Computed values

According to r2SCAN, Ti2TaB [Cmcm, #63] has a field gradient Vzz (Ti) of -1.27 ×10²¹ V/m², a field gradient's asymmetry (Ti) of 0.16, a quadrupole coupling size (Ti) of 7.56 MHz, a highest NQR line (Ti) of 1.62 MHz, a field gradient Vzz (Ta) of 24.0 ×10²¹ V/m² and a field gradient's asymmetry (Ta) of 0.97. According to r2SCAN, BaCrThN4 [P2_1/m, #11] has a field gradient Vzz (Ba) of 6.69 ×10²¹ V/m², a field gradient's asymmetry (Ba) of 0.36, a quadrupole coupling size (Ba) of 38.2 MHz, a highest NQR line (Ba) of 19.5 MHz, a field gradient Vzz (Cr) of -4.29 ×10²¹ V/m² and a field gradient's asymmetry (Cr) of 0.01. According to r2SCAN, AgInW2O8 [C2/c] has a field gradient Vzz (Ag) of -3.71 ×10²¹ V/m², a field gradient's asymmetry (Ag) of 0.06, a field gradient Vzz (In) of 5.07 ×10²¹ V/m², a field gradient's asymmetry (In) of 0.70, a quadrupole coupling size (In) of 94.6 MHz and a highest NQR line (In) of 15.1 MHz. According to r2SCAN, MoRu2 [P6_3/mmc, #194] has a field gradient Vzz (Mo) of -3.60 ×10²¹ V/m², a field gradient's asymmetry (Mo) of 0.00, a quadrupole coupling size (Mo) of 1.91 MHz and a highest NQR line (Mo) of 0.574 MHz. According to r2SCAN, ordered VW0.8Mo0.2 [P4/mmm, #123] has a field gradient Vzz (Mo) of -1.20 ×10²¹ V/m², a field gradient's asymmetry (Mo) of 0.00, a quadrupole coupling size (Mo) of 0.636 MHz and a highest NQR line (Mo) of 0.191 MHz. At the r²SCAN+rVV10 level, Rb3AuPo [P6_3/m, #176] shows a field gradient Vzz (Rb) of -2.72 ×10²¹ V/m², a field gradient's asymmetry (Rb) of 0.37, a quadrupole coupling size (Rb) of 8.77 MHz, a highest NQR line (Rb) of 4.48 MHz, a field gradient Vzz (Po) of -11.1 ×10²¹ V/m² and a field gradient's asymmetry (Po) of 0.00. According to r2SCAN, YGaSn2 [P4/mmm] has a field gradient Vzz (Sn) of 14.3 ×10²¹ V/m² and a field gradient's asymmetry (Sn) of 0.53. At the r²SCAN+rVV10 level, BaAg6Te4 [Cm, #8] shows a field gradient Vzz (Ba) of 4.35 ×10²¹ V/m², a field gradient's asymmetry (Ba) of 0.40, a quadrupole coupling size (Ba) of 24.8 MHz and a highest NQR line (Ba) of 12.7 MHz.